Calculated properties

At the DFT-LDA level, a neutral S vacancy (site 3 of 4) in orthorhombic Y2MnS4 in Cmc21, #36 (28-atom cell, chemical potentials of the pure elements) (remark: not the ground state; doubtful: it includes the strain energy of another functional's geometry) shows a defect formation energy of 4.28 eV.